DFT results

PET-OMAD-S (machine-learned potential) predicts that PdPtGe4 (space group P4/mmm) has a ΔEf of -0.32 eV atom⁻¹.